Computed values

When Cs2AgCuO2 in No. 12 is calculated with DFT-r2SCAN, the m_e* is 0.98 m0.